First-principles data

TiSn2O6 (P4_2/mnm) by r²SCAN → rms vibrational amplitude of titanium along a single axis at T = 0 K 0.039 Å, rms vibrational amplitude of tin along a single axis at T = 0 K 0.030 Å, rms vibrational amplitude of oxygen along a single axis at T = 0 K 0.053 Å
Li4RuH6 (R-3c) by r²SCAN → rms vibrational amplitude of lithium along a single axis at T = 0 K 0.098 Å, rms vibrational amplitude of ruthenium along a single axis at T = 0 K 0.038 Å, rms vibrational amplitude of hydrogen along a single axis at T = 0 K 0.145 Å
arsenopyrite-type rhodium diphosphide by r²SCAN → rms vibrational amplitude of rhodium along a single axis at T = 0 K 0.029 Å, rms vibrational amplitude of phosphorus along a single axis at T = 0 K 0.042 Å
Ca2TeSe (R-3m) by r2SCAN+rVV10 → rms vibrational amplitude of calcium along a single axis at T = 0 K 0.053 Å, rms vibrational amplitude of tellurium along a single axis at T = 0 K 0.039 Å, rms vibrational amplitude of selenium along a single axis at T = 0 K 0.044 Å
Cr2O5 (dichromium pentoxide) (Pmmn) by r2SCAN+U+rVV10 → rms vibrational amplitude of chromium along a single axis at T = 0 K 0.040 Å, rms vibrational amplitude of oxygen along a single axis at T = 0 K 0.063 Å
SrCaAuAs (F-43m) by r2SCAN+rVV10 → rms vibrational amplitude of strontium along a single axis at T = 0 K 0.044 Å, rms vibrational amplitude of calcium along a single axis at T = 0 K 0.056 Å, rms vibrational amplitude of gold along a single axis at T = 0 K 0.044 Å, rms vibrational amplitude of arsenic along a single axis at T = 0 K 0.047 Å
BaBe2Si2O7 (Pmn2_1) by r²SCAN → rms vibrational amplitude of barium along a single axis at T = 0 K 0.039 Å, rms vibrational amplitude of beryllium along a single axis at T = 0 K 0.058 Å, rms vibrational amplitude of silicon along a single axis at T = 0 K 0.040 Å, rms vibrational amplitude of oxygen along a single axis at T = 0 K 0.054 Å
Rb2MnCrS4 (Fddd) by r2SCAN+rVV10 → rms vibrational amplitude of rubidium along a single axis at T = 0 K 0.057 Å, rms vibrational amplitude of manganese along a single axis at T = 0 K 0.053 Å, rms vibrational amplitude of chromium along a single axis at T = 0 K 0.047 Å, rms vibrational amplitude of sulfur along a single axis at T = 0 K 0.061 Å
NiCo4VS8 (R3m) by r²SCAN → rms vibrational amplitude of nickel along a single axis at T = 0 K 0.040 Å, rms vibrational amplitude of cobalt along a single axis at T = 0 K 0.038 Å, rms vibrational amplitude of vanadium along a single axis at T = 0 K 0.039 Å, rms vibrational amplitude of sulfur along a single axis at T = 0 K 0.045 Å
ScTaO4 (scandium tantalate) (P2_1/c) by r²SCAN → rms vibrational amplitude of scandium along a single axis at T = 0 K 0.042 Å, rms vibrational amplitude of tantalum along a single axis at T = 0 K 0.028 Å, rms vibrational amplitude of oxygen along a single axis at T = 0 K 0.054 Å
KMnP (P4/nmm) by r²SCAN → rms vibrational amplitude of potassium along a single axis at T = 0 K 0.061 Å, rms vibrational amplitude of manganese along a single axis at T = 0 K 0.047 Å, rms vibrational amplitude of phosphorus along a single axis at T = 0 K 0.052 Å
ordered Ba0.8Sr0.2Te (R-3m) by r2SCAN+rVV10 → rms vibrational amplitude of barium along a single axis at T = 0 K 0.041 Å, rms vibrational amplitude of strontium along a single axis at T = 0 K 0.046 Å, rms vibrational amplitude of tellurium along a single axis at T = 0 K 0.042 Å
Ag3SbTe4 (Pmn2_1) by r2SCAN+rVV10 → rms vibrational amplitude of silver along a single axis at T = 0 K 0.057 Å, rms vibrational amplitude of antimony along a single axis at T = 0 K 0.042 Å, rms vibrational amplitude of tellurium along a single axis at T = 0 K 0.046 Å
TiSnO4 (I4_1md) by r²SCAN → rms vibrational amplitude of titanium along a single axis at T = 0 K 0.044 Å, rms vibrational amplitude of tin along a single axis at T = 0 K 0.030 Å, rms vibrational amplitude of oxygen along a single axis at T = 0 K 0.054 Å
Ca2SnTe3 (Immm) by r2SCAN+rVV10 → rms vibrational amplitude of calcium along a single axis at T = 0 K 0.055 Å, rms vibrational amplitude of tin along a single axis at T = 0 K 0.048 Å, rms vibrational amplitude of tellurium along a single axis at T = 0 K 0.041 Å
LaGe (Cmcm) by r²SCAN → rms vibrational amplitude of lanthanum along a single axis at T = 0 K 0.037 Å, rms vibrational amplitude of germanium along a single axis at T = 0 K 0.045 Å
LiNbO3-type FeScO3 (R3c) by r2SCAN+U → rms vibrational amplitude of iron along a single axis at T = 0 K 0.039 Å, rms vibrational amplitude of scandium along a single axis at T = 0 K 0.041 Å, rms vibrational amplitude of oxygen along a single axis at T = 0 K 0.053 Å
RbKNa2S2 (P4mm) by r2SCAN+rVV10 → rms vibrational amplitude of rubidium along a single axis at T = 0 K 0.054 Å, rms vibrational amplitude of potassium along a single axis at T = 0 K 0.070 Å, rms vibrational amplitude of sodium along a single axis at T = 0 K 0.068 Å, rms vibrational amplitude of sulfur along a single axis at T = 0 K 0.060 Å
Ca12Be17O29 (F-43m) by r²SCAN → rms vibrational amplitude of calcium along a single axis at T = 0 K 0.045 Å, rms vibrational amplitude of beryllium along a single axis at T = 0 K 0.060 Å, rms vibrational amplitude of oxygen along a single axis at T = 0 K 0.054 Å
LiUN2 (I41/amd) by r²SCAN → rms vibrational amplitude of lithium along a single axis at T = 0 K 0.091 Å, rms vibrational amplitude of uranium along a single axis at T = 0 K 0.025 Å, rms vibrational amplitude of nitrogen along a single axis at T = 0 K 0.060 Å
HfVO4 (C2/m) by r2SCAN+U → rms vibrational amplitude of hafnium along a single axis at T = 0 K 0.028 Å, rms vibrational amplitude of vanadium along a single axis at T = 0 K 0.037 Å, rms vibrational amplitude of oxygen along a single axis at T = 0 K 0.058 Å
Ti5TaC6 (C2/m) by r²SCAN → rms vibrational amplitude of titanium along a single axis at T = 0 K 0.036 Å, rms vibrational amplitude of tantalum along a single axis at T = 0 K 0.025 Å, rms vibrational amplitude of carbon along a single axis at T = 0 K 0.050 Å
Li2TeO4 (lithium tellurate) (P4_122) by r²SCAN → rms vibrational amplitude of lithium along a single axis at T = 0 K 0.086 Å, rms vibrational amplitude of tellurium along a single axis at T = 0 K 0.030 Å, rms vibrational amplitude of oxygen along a single axis at T = 0 K 0.056 Å
MoRuP (Pnma) by r²SCAN → rms vibrational amplitude of molybdenum along a single axis at T = 0 K 0.033 Å, rms vibrational amplitude of ruthenium along a single axis at T = 0 K 0.030 Å, rms vibrational amplitude of phosphorus along a single axis at T = 0 K 0.042 Å
Mn(N2H4)(SO4) (Pccn) by r²SCAN → rms vibrational amplitude of manganese along a single axis at T = 0 K 0.049 Å, rms vibrational amplitude of nitrogen along a single axis at T = 0 K 0.069 Å, rms vibrational amplitude of hydrogen along a single axis at T = 0 K 0.146 Å, rms vibrational amplitude of sulfur along a single axis at T = 0 K 0.044 Å, rms vibrational amplitude of oxygen along a single axis at T = 0 K 0.067 Å
chromatite (calcium chromate) by r²SCAN → rms vibrational amplitude of calcium along a single axis at T = 0 K 0.048 Å, rms vibrational amplitude of chromium along a single axis at T = 0 K 0.040 Å, rms vibrational amplitude of oxygen along a single axis at T = 0 K 0.065 Å
rutile ruthenium dioxide by r²SCAN → rms vibrational amplitude of ruthenium along a single axis at T = 0 K 0.029 Å, rms vibrational amplitude of oxygen along a single axis at T = 0 K 0.050 Å
C3H4CuN3S (P2_1/c) by r2SCAN+rVV10 → rms vibrational amplitude of copper along a single axis at T = 0 K 0.053 Å, rms vibrational amplitude of carbon along a single axis at T = 0 K 0.064 Å, rms vibrational amplitude of nitrogen along a single axis at T = 0 K 0.060 Å, rms vibrational amplitude of hydrogen along a single axis at T = 0 K 0.148 Å, rms vibrational amplitude of sulfur along a single axis at T = 0 K 0.054 Å
Gd2MoO6 (C2/c) by r²SCAN → rms vibrational amplitude of gadolinium along a single axis at T = 0 K 0.031 Å, rms vibrational amplitude of molybdenum along a single axis at T = 0 K 0.033 Å, rms vibrational amplitude of oxygen along a single axis at T = 0 K 0.057 Å
YZnSn (P6_3/mmc) by r²SCAN → rms vibrational amplitude of yttrium along a single axis at T = 0 K 0.040 Å, rms vibrational amplitude of zinc along a single axis at T = 0 K 0.047 Å, rms vibrational amplitude of tin along a single axis at T = 0 K 0.037 Å
TlErTe2 (R-3m) by r2SCAN+rVV10 → rms vibrational amplitude of thallium along a single axis at T = 0 K 0.045 Å, rms vibrational amplitude of erbium along a single axis at T = 0 K 0.037 Å, rms vibrational amplitude of tellurium along a single axis at T = 0 K 0.040 Å
EuZnAsF (P4/nmm) by r²SCAN → rms vibrational amplitude of europium along a single axis at T = 0 K 0.037 Å, rms vibrational amplitude of zinc along a single axis at T = 0 K 0.048 Å, rms vibrational amplitude of arsenic along a single axis at T = 0 K 0.043 Å, rms vibrational amplitude of fluorine along a single axis at T = 0 K 0.063 Å